First-principles data

We ran PBEsol on monoclinic Co6FeHf2 (space group C2/m) (+2% (010) biaxial strain) and found that its net magnetic moment is 0.87 μB/atom.